Simulation summary

- amorphous InGaZnO4 cooled from the melt at 3 K/ps, O atom (neighbours Zn at 2.02 Å (which has 4 O), In at 2.07 Å (6 O), Zn at 2.10 Å (5 O), In at 2.12 Å (5 O)), defect-free quenched configuration #6, spectral broadening 1 eV, measured ZnO peak used as the energy calibration standard: LAK with a full core hole on r²SCAN geometries (remark: such values missed their lab check; a learned potential made the glass) oxygen K-edge photoabsorption onset (defined by σ reaching 0.25 Mb) 531.42 eV, E_centroid (O K-edge XAS, 528–548 eV) 538.91 eV, E_peak (O K-edge XAS, peak 1 of 3) 532.8 eV, energy of the 2nd of 3 maxima in the oxygen K-edge X-ray absorption spectrum 536.2 eV, oxygen K-edge NEXAFS peak position (3rd peak out of 3) 540.8 eV